| compound | theory | remark | result |
|---|---|---|---|
| Pm-3m SrTl(100)/Pnnm In4Te3(100) | r2SCAN+rVV10 | this method failed a lab check: work of separation | work of separation 1.55 J/m² |
| Er5Si3 on Si(111) | DFT-r2SCAN | - | interface energy 0.70 J/m² |
| MgSe0.8125Te0.1875/Hg0.625Cd0.375S0.875Te0.125 on InP(001) | HSE06+SOC | - | electron barrier from the first layer into the second -1.905 eV; hole barrier from the first layer into the second -0.415 eV; theoretical first layer's gap 2.869 eV; theoretical second layer's gap 0.548 eV |
| LaSn3/InAlP2(001) | DFT-r2SCAN | - | interface energy -0.02 J/m² |